Simulation summary

Q: What does r2SCAN+U give for Ca2AlCrO5 (space group Ima2)?
A: The slope of E_g versus pressure is 7.9 meV/GPa, the calculated volume deformation potential of the band gap a_V is -1.17 eV, the calculated direct band gap deformation potential ∂E_g,dir/∂ln V is -2.02 eV, the logarithmic volume derivative of the magnetic moment is 0.19 and the bulk modulus of elasticity is 148 GPa.